| Compound | Space group | Case | Theory | Remark | Result |
|---|---|---|---|---|---|
| loss of one H atom from adsorbed AlH₃F to the Ru(0001) surface, leaving AlH₂F* and H* | - | - | r2SCAN+rVV10//rev-vdW-DF2 | this method puts whole depositions too far uphill | reaction energy (each species adsorbed separately) 0.04 eV |
| reaction Al(N(CH3)2)2(Me-amd)* → Al(N(CH3)2)2* + Me-amd* on Al-terminated θ-CuAl2(001) | - | Me-amd: N,N'-dimethylacetamidinate | harmonic transition-state theory on RPBE//rev-vdW-DF2 | - | log10 of the forward rate constant in s⁻¹ (200 °C) 13.0; log10 of the forward rate constant in s⁻¹ (300 °C) 13.1; log10 of the forward rate constant in s⁻¹ (400 °C) 13.1; log10 of the backward rate constant in s⁻¹ (300 °C, per site at unit coverages) 2.5; log10 of the reaction probability per collision from the gas (300 °C) -10.8 |
| amorphous In-Ga-Zn oxide (In:Ga:Zn = 4:1:1) | - | Zn atom (bonded to 4 O; 3.76 Å from the defect) at interstitial H (charge -1; as H on metal; nearest metals In at 1.8 Å, Zn at 2.1 Å, In at 2.6 Å, Zn at 2.8 Å and In at 3.0 Å) | LAK on r2SCAN geometries | such values missed their lab check; a learned potential made the glass; usually not the lowest form at this charge | quadrupole coupling C_Q of ⁶⁷Zn -18.8 MHz |
| ligand-exchange pathway from MoOCl₃ + BH₃ to MoH(O)Cl₂ + BH₂Cl in the gas phase | - | - | transition-state theory with Eckart tunneling on ωB97M-V//ωB97X-D3(BJ) | not checked against measurements; in ωB97M-V at 300 °C it's limited by collisions, so only an upper bound; overstated, as the saddle lies below the reactants | log10 of the reaction probability per collision (100 °C, high-pressure limit) 0.0; log10 of the reaction probability per collision (200 °C, high-pressure limit) 0.0; log10 of the reaction probability per collision (300 °C, high-pressure limit) -0.3; log10 of the reaction probability per collision (400 °C, high-pressure limit) -0.8 |
| Pt5AlP | P4/mmm | r2SCAN structure | r2SCAN + SOC | - | ballistic conductance per area (across the (001) plane) 0.210 ×10¹⁵ S/m²; ballistic conductance per area (across the (100) plane) 0.159 ×10¹⁵ S/m²; ballistic conductance per area (across the (110) plane) 0.161 ×10¹⁵ S/m²; ballistic conductance per area (across the (101) plane) 0.175 ×10¹⁵ S/m²; ballistic conductance per area (across the (111) plane) 0.166 ×10¹⁵ S/m² |
| ScPdSi | Pnma | r2SCAN-optimized geometry with lattice parameters b < a < c | DFT-PBEsol | - | ballistic conductance per area (across the (001) plane) 0.300 ×10¹⁵ S/m²; ballistic conductance per area (across the (100) plane) 0.318 ×10¹⁵ S/m²; ballistic conductance per area (across the (010) plane) 0.607 ×10¹⁵ S/m²; ballistic conductance per area (across the (110) plane) 0.533 ×10¹⁵ S/m²; ballistic conductance per area (across the (101) plane) 0.327 ×10¹⁵ S/m²; ballistic conductance per area (across the (011) plane) 0.554 ×10¹⁵ S/m² |
| otherwise hydrogen-terminated Si(110) surface | - | reaction GeH4(g) → GeH3* + H* (dissociative adsorption) at two bonded surface atoms (bare Si and bare Si), 1.25 nm² slab cell | r2SCAN+rVV10 | not checked against measurements | adsorption energy before reaction (negative if bound) -0.39 eV; reaction energy (from the separated reactants to the product) -2.50 eV |
| low-density amorphous InGaZnO₄ (5.53 g/cm³) | - | Zn atom (bonded to 4 O at 1.90 to 2.04 Å), undefected host, quenched structure no. 1 | LAK on r2SCAN geometries | such values missed their lab check; a learned potential made the glass | quadrupole coupling C_Q of ⁶⁷Zn -20.0 MHz |
| loss of one H atom from adsorbed Cu(C₂H₅) to the Cu(111) surface, leaving Cu(C₂H₄)* and H* | - | - | optB88-vdW//rev-vdW-DF2 | this method puts whole depositions too far uphill | reaction energy (each species adsorbed separately) -0.09 eV |
| the reaction SiH4* → SiH3* + H* on W(110) | - | - | r2SCAN+rVV10//rev-vdW-DF2 | the same calculation in rev-vdW-DF2 missed its lab check; it probably has a faster way to split | activation barrier from the adsorbed reactant 0.02 eV; energy of the transition state relative to the gas-phase reactant -3.15 eV |
| the gas-phase dissociation PO2H → PO2 + H | - | - | r2SCAN-D4//ωB97X-D3(BJ) | not checked against measurements | bond dissociation energy at 0 K 3.25 eV |
| the gas-phase dissociative ionization e⁻ + GaMe2(OH2) → GaMe(OH2)⁺ + CH3 + 2 e⁻ | - | - | B2GP-PLYP-D3(BJ)//ωB97X-D3(BJ) | not checked against measurements | thermochemical threshold energy at 0 K 8.38 eV |
| BaTiO₃(001) thin-film capacitor (polar tetragonal P4mm phase) with TiN(001) electrodes at zero bias (short circuit) | - | 16 cation planes thick, ending in TiO2 below and BaO above, rock-salt TiN strained to fit the film, abrupt single-domain model | LDA on r2SCAN+rVV10 geometries | not checked against measurements; the electrode is strained by up to 6.1%; carriers spilled into the film in r2SCAN+rVV10, so barriers and fields reflect a pinned band edge, not the interface; rough, as the potential in the film isn't linear | difference between the polarities in the two interfaces' mean electron barrier (polarized up minus down) 0.17 eV |
| an isolated pair of neutral Ar and Nb atoms | - | lowest electronic state found, relative to the separate atoms | scalar-relativistic PBE0 | not checked against measurements | interaction energy (2 Å apart) 2.266 eV; interaction energy (2.2 Å apart) 0.841 eV; interaction energy (2.4 Å apart) 0.280 eV; interaction energy (2.6 Å apart) 0.086 eV; interaction energy (2.8 Å apart) 0.030 eV |
| CH₂C(CH)O(a) → CH₂CO(a) + CH(a) on the nickel (111) surface | - | - | RPBE//rev-vdW-DF2 | not checked against measurements | reaction energy (each species adsorbed separately) -0.27 eV |
| COOH* → CO₂* + H* on N/Ti-terminated TiN(100) | - | - | optB88-vdW//rev-vdW-DF2 | not checked against measurements | reaction energy (each species adsorbed separately) -0.01 eV |
| gaseous InH2Ph | - | name: dihydrido(phenyl)indium | ωB97M-V//ωB97X-D3(BJ) | - | change in the cation's energy on relaxing from the neutral's geometry -0.53 eV; change in the anion's energy on relaxing from the neutral's geometry -0.26 eV |
| gas-phase ligand exchange Pt(MeCp)(CH3)3 + SiH2Cl2 → Pt(MeCp)(CH3)2Cl + SiH2ClCH3 | - | - | transition-state theory with Eckart tunneling on ωB97M-V//ωB97X-D3(BJ) | not checked against measurements; part of the path wasn't followed, so the barrier may be higher | log10 of the reaction probability per collision (100 °C, high-pressure limit) -28.8; log10 of the reaction probability per collision (200 °C, high-pressure limit) -24.0; log10 of the reaction probability per collision (300 °C, high-pressure limit) -21.0; log10 of the reaction probability per collision (400 °C, high-pressure limit) -18.8 |
| the gas-phase dissociation HfCl2(NH3)⁻ → HfCl(NH3) + Cl⁻ | - | - | ωB97M-V//ωB97X-D3(BJ) | not checked against measurements | dissociation energy at 0 K 1.95 eV |
| amorphous HfO₂ surface with an OH density of 6.7 nm⁻² | - | reaction O-H* + Hf(NEtMe)4 → O-Hf(NEtMe)3* + HNEtMe (Hf(NEtMe)4 = tetrakis(ethylmethylamido)hafnium) at a full inhibitor layer of acetylacetone (enol) (bound by Hacac + OH* → C5H7O2* + H2O; 3.3 per nm²), lateral cell area: 1.19 nm² | rev-vdW-DF2//r2SCAN+rVV10 | not checked against measurements; a surface atom is drawn up, over an unknown barrier; one patch of a glass that a learned potential made | reaction energy (from the separated reactants to the adsorbed products) 0.62 eV; reaction energy (from the separated reactants to the separated products) 0.74 eV |
| GaAs | - | N atom occupying an As lattice site neighboring an interstitial H atom, charge +1, atom: N with 1 H at 1.03 Å and 3 Ga at 2.07 Å, part of the defect | PBEsol ΔSCF on r2SCAN geometries | such values missed their lab check; one k-point can split like atoms by about 0.3 eV; less sure, as charge may have moved towards the hole | core-level N 1s binding-energy shift (relative to N on As's site at charge 0) 0.70 eV |
| 6-atom Ag cluster on the Ta(110) surface | - | unreacted with the surface | RPBE | the same calculation in r2SCAN+rVV10 missed its lab check | energy of the heaped or upright form less the flat-lying form 0.91 eV |
| ordinary Al–O bond in the vicinity of the interface of amorphous Al₂O₃ on amorphous SiO₂ | - | 0.6 Å into the amorphous Al2O3 from interface 1, total charge 0, reaction: Al-O + H2O → Al-OH + H-O | r2SCAN+rVV10 | one path at one site in one model; the bonds that change differ from those named; an end point may not be fully relaxed; more than one step, with one saddle converged; not checked against measurements | forward barrier 1.17 eV |
| thermally activated (plasma-free) ALD of RuAl on RuAl(100) with Al termination, exposures in the order RuH₂(PF₃)₄, Al(CH₃)₂Cl, H₂ | - | doses: 10 Pa for 2 s then 100 Pa for 10 s then 100 Pa for 10 s, with 5 s purges | a mean-field microkinetic model on r2SCAN+rVV10//rev-vdW-DF2 (worse than guessing on published processes) | this model missed its lab check; growth from the precursor alone may be false; no growth of RuAl, with solid C favoured; that may be false, as this functional puts deposition too far uphill | net Al growth per cycle (100 °C) 0.00 atoms/nm²; net Ru growth per cycle (100 °C) 0.00 atoms/nm² |